non-crystalline In–Ga–Zn oxide with [In]:[Ga]:[Zn] = 3:2:1, Zn atom (bonded to 5 O; 4.00 Å from the defect) at an O vacancy (charge 0; the missing O was bonded to 3 In and 1 Ga; nearest metals Ga at 1.4 Å, In at 1.8 Å, In at 2.3 Å, In at 2.9 Å and Ga at 3.7 Å) by HSE06 on r2SCAN geometries (remark: such values missed their lab check; a learned potential made the glass; the structure isn't a minimum in HSE06) → quadrupole coupling C_Q of ⁶⁷Zn -24.2 MHz